Task: estimate the r2SCAN meta-GGA result for a dilute Al solute in CaPdIn2 (space group Cmcm) (remark: it replaces In).
Answer: solution energy at the solubility limit 0.34 eV and change in volume on solute incorporation -5.5 Å³ per solute atom